Simulation summary

crystal & case & functional & remark & result \\
\hline
clean Co(0001) surface & reaction MoCl5 → MoCl5* (between the inhibitors) at a full inhibitor layer of butylphosphonic acid (bound by BuPO3H2 → PC4H10O3* + ½ H2; 5.4 per nm²), less one molecule per cell,, simulation cell cross-section 1.47 nm² & r²SCAN+rVV10 & not checked against measurements; the inhibitors move aside, over an unknown barrier; the top may be a constrained point on the way into the layer & saddle-point energy relative to the isolated reactants -0.45 eV \\
amorphous Si$_{3}$N$_{4}$ film surface with NH$_{2}$ and NH site densities of 4.3 and 4.3 nm⁻², respectively & reaction [C6H5O]* + HfCl4 → Cl* + [C6H5O]HfCl3 at a full inhibitor layer of phenol (bound by phenol → C6H5O* + H*; 1.7 per nm²), simulation cell cross-section 1.16 nm² & optB88-vdW//r²SCAN+rVV10 & not checked against measurements; its edge-sharing tetrahedra may be unusually reactive; one patch of a glass that a learned potential made; the slab has a lower form & saddle-point energy relative to the isolated reactants 0.06 eV; E$_{a}$ from the adsorbed state 2.01 eV; reaction energy to the adsorbed products, relative to the separated reactants -0.77 eV; ΔE$_{rxn}$ (separated reactants → separated products) 0.48 eV \\
bare TiN(100) surface & reaction [C4H9S]* + ZnEt2 → Et* + [C4H9S]ZnEt (ZnEt2 = diethylzinc) at a full inhibitor layer of butanethiol (bound by BuSH → C4H9S* + ½ H2; 5.6 per nm²), less one molecule per cell,, simulation cell cross-section 1.78 nm² & optB88-vdW//r²SCAN+rVV10 & not checked against measurements; the reference layer relaxed to a lower form & saddle-point energy relative to the isolated reactants 0.40 eV; E$_{a}$ from the adsorbed state 1.04 eV; reaction energy to the adsorbed products, relative to the separated reactants 0.22 eV; ΔE$_{rxn}$ (separated reactants → separated products) 1.20 eV \\
bare W(110) & reaction [C2H5S]* + HfCl4 → Cl* + [C2H5S]HfCl3* at a full inhibitor layer of diethyl sulfide (bound by Et2S → C2H5S* + C2H5*; 2.7 per nm²), 1.48 nm² cell & rev-vdW-DF2//r²SCAN+rVV10 & not checked against measurements; the top may be a constrained point on the way into the layer & saddle-point energy relative to the isolated reactants -0.13 eV \\